First-principles data

Crystal  Space group  Case  Functional  Remark  Result  measured
La₂HfSn₂ intermetallic  No. 71  -  SevenNet-l3i5 (machine-learned potential)  -  shear modulus (Hill average) 24.31 GPa; Young's modulus (Hill average) 63.47 GPa; Poisson's ratio (Hill average) 0.306; longitudinal speed of sound in a polycrystal 3.394 km/s; transverse speed of sound in a polycrystal 1.795 km/s; elastic Debye temperature 191.1 K  -
Y2CoMnCSi2  Cm  -  SevenNet-0 (machine-learned potential)  -  shear modulus (Hill average) 49.05 GPa; Young's modulus (Hill average) 129.6 GPa; Poisson's ratio (Hill average) 0.321; longitudinal speed of sound in a polycrystal 5.884 km/s; transverse speed of sound in a polycrystal 3.020 km/s; elastic Debye temperature 400.7 K  -
ordered Mg₀.₂₅Hg₀.₂₅Zn₀.₅S₀.₇₅Se₀.₂₅  No. 8  -  PET-OMat-S (machine-learned potential)  -  shear modulus (Hill average) 22.28 GPa; Young's modulus (Hill average) 59.13 GPa; Poisson's ratio (Hill average) 0.327; longitudinal speed of sound in a polycrystal 4.289 km/s; transverse speed of sound in a polycrystal 2.175 km/s; elastic Debye temperature 253.8 K  -
La2PtAs2  P63/mmc  -  PET-OMAD-S (machine-learned potential)  -  shear modulus (Hill average) 31.22 GPa; Young's modulus (Hill average) 83.68 GPa; elastic constant C11 138.3 GPa; elastic constant C12 85.90 GPa; elastic constant C13 66.30 GPa; elastic constant C33 96.44 GPa  -
Y2Ru3Cu  R-3m  -  PET-MAD-S 1.6 (machine-learned potential)  -  shear modulus (Hill average) 37.00 GPa; Young's modulus (Hill average) 101.7 GPa; elastic constant C11 188.5 GPa; elastic constant C12 142.0 GPa; elastic constant C13 85.48 GPa; elastic constant C33 213.6 GPa  -
InCrGaF6  C2  -  PET-OMat-S (machine-learned potential)  -  shear modulus (Hill average) 10.83 GPa; Young's modulus (Hill average) 28.87 GPa; Poisson's ratio (Hill average) 0.333; longitudinal speed of sound in a polycrystal 3.407 km/s; transverse speed of sound in a polycrystal 1.706 km/s; elastic Debye temperature 219.9 K  -
Yb₃Ag₂HgGe₃ (ytterbium silver mercury germanide)  No. 44  -  SevenNet-l3i5 (machine-learned potential)  -  shear modulus (Hill average) 24.61 GPa; Young's modulus (Hill average) 64.57 GPa; highest zone-centre vibration of the computed cell 162.5 cm⁻¹; energy relative to the Amm2 order -2.546 meV/atom; Poisson's ratio (Hill average) 0.312; longitudinal speed of sound in a polycrystal 3.049 km/s  -
Cu₅Co₇ intermetallic  No. 156  -  MACE-MPA-0 (machine-learned potential)  -  shear modulus (Hill average) 65.70 GPa; Young's modulus (Hill average) 173.7 GPa; elastic constant C11 276.8 GPa; elastic constant C12 152.4 GPa; elastic constant C13 79.63 GPa; elastic constant C33 292.3 GPa  -
Pt₁₀PbGe (platinum lead germanide)  No. 47  -  PET-MAD-S 1.6 (machine-learned potential)  -  shear modulus (Hill average) 38.17 GPa; Young's modulus (Hill average) 107.4 GPa; Poisson's ratio (Hill average) 0.407; longitudinal speed of sound in a polycrystal 3.539 km/s; transverse speed of sound in a polycrystal 1.404 km/s; elastic Debye temperature 188.2 K  -
Ti₃SiO  No. 63  -  SevenNet-0 (machine-learned potential)  -  shear modulus (Hill average) 59.63 GPa; Young's modulus (Hill average) 160.0 GPa; Poisson's ratio (Hill average) 0.342; longitudinal speed of sound in a polycrystal 7.198 km/s; transverse speed of sound in a polycrystal 3.529 km/s; elastic Debye temperature 501.6 K  -
SrTiP₂O₈  No. 164  -  MACE-MPA-0+D3(BJ) (machine-learned potential)  -  shear modulus (Hill average) 28.59 GPa; Young's modulus (Hill average) 76.40 GPa; elastic constant C11 158.2 GPa; elastic constant C12 132.9 GPa; elastic constant C13 30.42 GPa; elastic constant C33 85.82 GPa  -
Bi₂SeO₆  No. 68  -  MACE-MPA-0 (machine-learned potential)  -  shear modulus (Hill average) 41.62 GPa; Young's modulus (Hill average) 113.2 GPa; Poisson's ratio (Hill average) 0.360; longitudinal speed of sound in a polycrystal 5.011 km/s; transverse speed of sound in a polycrystal 2.341 km/s; elastic Debye temperature 322.5 K  -
Ba₂Pd₂Ag intermetallic  No. 15  on the lattice of Sr2Pd2Ag  MACE-MPA-0 (machine-learned potential)  -  shear modulus (Hill average) 19.93 GPa; Young's modulus (Hill average) 53.87 GPa; Poisson's ratio (Hill average) 0.352; longitudinal speed of sound in a polycrystal 3.340 km/s; transverse speed of sound in a polycrystal 1.598 km/s; elastic Debye temperature 182.2 K  -
ZrNbO4  I-4m2  -  SevenNet-l3i5 (machine-learned potential)  -  shear modulus (Hill average) 24.52 GPa; Young's modulus (Hill average) 70.18 GPa; elastic constant C11 236.2 GPa; elastic constant C12 186.2 GPa; elastic constant C13 142.7 GPa; elastic constant C33 169.8 GPa  -
CaZrN₂ (calcium zirconium nitride)  No. 129  -  PBEsol  -  shear modulus (Hill average) 24.12 GPa; Young's modulus (Hill average) 67.84 GPa; Poisson's ratio (Hill average) 0.406  -
Cr2MoAg12  I4/m  -  PET-OMat-S (machine-learned potential)  -  shear modulus (Hill average) 33.30 GPa; Young's modulus (Hill average) 88.38 GPa; elastic constant C11 120.8 GPa; elastic constant C12 61.45 GPa; elastic constant C13 75.50 GPa; elastic constant C33 100.7 GPa  -
AgAl5  P4/mmm  -  EAM (force field)  -  shear modulus (Hill average) 27.56 GPa; Young's modulus (Hill average) 74.78 GPa; elastic constant C11 126.8 GPa; elastic constant C12 62.13 GPa; elastic constant C13 72.65 GPa; elastic constant C33 115.2 GPa  -
MoO2  Pa-3  on the lattice of RuO2  MACE-MPA-0 (machine-learned potential)  -  shear modulus (Hill average) 109.2 GPa; Young's modulus (Hill average) 299.6 GPa; elastic constant C11 519.0 GPa; elastic constant C12 321.4 GPa; elastic constant C44 116.8 GPa; Poisson's ratio (Hill average) 0.371  -
SiC  P-4m2  -  PET-OMat-S (machine-learned potential)  doubtful: the cell is unstable against strain in DFT  shear modulus (Hill average) 101.8 GPa; Young's modulus (Hill average) 254.2 GPa; elastic constant C11 287.2 GPa; elastic constant C12 61.60 GPa; elastic constant C13 108.7 GPa; elastic constant C33 424.5 GPa  SiC (α, P63mc): shear modulus 165 GPa, Young's modulus 414 GPa (ceramic)
Lu4ScGa5  P4/mmm  -  PET-OMat-S (machine-learned potential)  -  shear modulus (Hill average) 21.61 GPa; Young's modulus (Hill average) 58.36 GPa; elastic constant C11 71.20 GPa; elastic constant C12 62.56 GPa; elastic constant C13 62.29 GPa; elastic constant C33 69.14 GPa  -
ordered In₀.₃₇₅Ga₀.₅Al₀.₁₂₅As  No. 6  -  PET-OMAD-S (machine-learned potential)  -  shear modulus (Hill average) 30.66 GPa; Young's modulus (Hill average) 78.46 GPa; Poisson's ratio (Hill average) 0.280; Vickers hardness (empirical estimate) 4.629 GPa; longitudinal speed of sound in a polycrystal 4.377 km/s; transverse speed of sound in a polycrystal 2.421 km/s  -
Ti₃TaC₃ (titanium tantalum carbide)  No. 63  -  GFN1-xTB (tight binding)  -  shear modulus (Hill average) 134.1 GPa; Young's modulus (Hill average) 339.0 GPa; Poisson's ratio (Hill average) 0.264; longitudinal speed of sound in a polycrystal 7.144 km/s; transverse speed of sound in a polycrystal 4.048 km/s; elastic Debye temperature 613.0 K  -
Li2MoSe4  Fd-3m  -  PET-OMAD-S (machine-learned potential)  -  shear modulus (Hill average) 15.14 GPa; Young's modulus (Hill average) 39.86 GPa; elastic constant C11 62.57 GPa; elastic constant C12 23.02 GPa; elastic constant C44 12.65 GPa; Poisson's ratio (Hill average) 0.317  -
Cs2LiLuI6  Fm-3m  -  PET-OMAD-S (machine-learned potential)  -  shear modulus (Hill average) 4.58 GPa; Young's modulus (Hill average) 12.36 GPa; elastic constant C11 19.38 GPa; elastic constant C12 11.00 GPa; elastic constant C44 4.85 GPa; Poisson's ratio (Hill average) 0.351  -
Sr₆CSeCl₆  No. 123  on the lattice of Sr6CTeCl6  r2SCAN  -  shear modulus (Hill average) 19.78 GPa; Young's modulus (Hill average) 48.11 GPa; elastic constant C11 65.01 GPa; elastic constant C12 8.13 GPa; elastic constant C13 9.24 GPa; elastic constant C33 71.54 GPa  -
ordered CdAl₁.₅Ga₀.₅Se₄  No. 5  -  PET-MAD-S 1.6 (machine-learned potential)  -  shear modulus (Hill average) 21.32 GPa; Young's modulus (Hill average) 53.79 GPa; Poisson's ratio (Hill average) 0.261; longitudinal speed of sound in a polycrystal 3.793 km/s; transverse speed of sound in a polycrystal 2.156 km/s; elastic Debye temperature 240.8 K  -
Ag9Au  P4/m  -  EAM (force field)  -  shear modulus (Hill average) 31.16 GPa; Young's modulus (Hill average) 85.01 GPa; elastic constant C11 137.4 GPa; elastic constant C12 81.76 GPa; elastic constant C13 93.36 GPa; elastic constant C33 126.2 GPa  -
Y₂ZrP₃ (yttrium zirconium phosphide)  No. 164  -  MACE-MPA-0 (machine-learned potential)  -  shear modulus (Hill average) 72.46 GPa; Young's modulus (Hill average) 176.2 GPa; elastic constant C11 191.4 GPa; elastic constant C12 46.71 GPa; elastic constant C13 68.52 GPa; elastic constant C33 179.2 GPa  -
Ag₂ZnSiSSe₃  No. 8  -  MACE-MPA-0 (machine-learned potential)  -  shear modulus (Hill average) 15.49 GPa; Young's modulus (Hill average) 42.07 GPa; Poisson's ratio (Hill average) 0.358; longitudinal speed of sound in a polycrystal 3.754 km/s; transverse speed of sound in a polycrystal 1.767 km/s; elastic Debye temperature 204.7 K  -
HfGeO₄ (hafnium germanate)  No. 14  -  MACE-MPA-0 (machine-learned potential)  -  shear modulus (Hill average) 98.11 GPa; Young's modulus (Hill average) 250.2 GPa; Poisson's ratio (Hill average) 0.275; longitudinal speed of sound in a polycrystal 6.350 km/s; transverse speed of sound in a polycrystal 3.538 km/s; elastic Debye temperature 525.4 K  -
NbIr₂Co intermetallic  No. 123  -  SevenNet-0 (machine-learned potential)  -  shear modulus (Hill average) 66.13 GPa; Young's modulus (Hill average) 183.6 GPa; elastic constant C11 331.0 GPa; elastic constant C12 219.1 GPa; elastic constant C13 244.7 GPa; elastic constant C33 410.0 GPa  -
Sc₆MnAs₂ (scandium manganese arsenide)  No. 189  -  PET-OMat-S (machine-learned potential)  -  shear modulus (Hill average) 41.62 GPa; Young's modulus (Hill average) 104.5 GPa; elastic constant C11 123.2 GPa; elastic constant C12 50.35 GPa; elastic constant C13 49.39 GPa; elastic constant C33 98.78 GPa  -